* rhombohedral Sn3PtS7Te in R3m, rhombohedral, neutral S vacancy (site 2 of 3), 24-atom cell, from the pure elements: BLYP (remark: doubtful: it includes the strain energy of another functional's geometry) formation energy 0.73 eV
* SnZnO2 in P-1, neutral Sn vacancy (4-fold site), 32-atom cell, from the pure elements: DFT (LDA) (remark: doubtful: it includes the strain energy of another functional's geometry) formation energy 2.52 eV
* tetragonal La2ScPt3Si4 in P-4m2, tetragonal, neutral Pt antisite on the Si site (site 2 of 3), 30-atom cell, from the pure elements: r2SCAN+SOC (remark: doubtful: it includes the strain energy of another functional's geometry) formation energy 1.32 eV
* La8GeTe4S3 in R-3m, neutral Te interstitial, 32-atom cell, from the pure elements: rev-vdW-DF2 (remark: doubtful: it includes the strain energy of another functional's geometry) formation energy 1.51 eV